Calculated properties

Crystal  Symmetry  Method  Enthalpy of formation [eV atom⁻¹]
CaGeTe2  P4/mmm  hybrid DFT (HSE06)  -0.88